With DFT (LDA), we obtain for wurtzite Al0.75Sc0.25N with 8.33% Y on the cation sublattice ((0001) film at +2% biaxial strain, one quasi-random Al32Sc12Y4N48 cell, single domain) (remark: the same calculation in r2SCAN+rVV10 missed its lab check) a piezoelectric strain coefficient d33,f of a clamped thin film, normal to the film plane of 19.62 pm/V. With DFT (LDA), we obtain for polar orthorhombic (Pca21) ZrO2 with Al on 6.25% of the cation sites and compensating vacancies on 1.56% of the O sites ((111) film at -1% biaxial strain, one quasi-random Zr30Al2O63 cell, single domain, axis 1 the long one and 3 along the polarization as counted from fluorite) (remark: not checked against measurements; functionals disagree widely) a piezoelectric strain coefficient d33,f of a clamped thin film, normal to the film plane of -17.76 pm/V. With DFT (LDA), we obtain for polar orthorhombic (Pca21) HfO2 with Sc on 6.25% of the cation sites and compensating vacancies on 1.56% of the O sites ((111) film at -3% biaxial strain, one quasi-random Hf30Sc2O63 cell, single domain, axis 1 the long one and 3 along the polarization as counted from fluorite) (remark: not checked against measurements) a piezoelectric strain coefficient d33,f of a clamped thin film, normal to the film plane of -2.62 pm/V.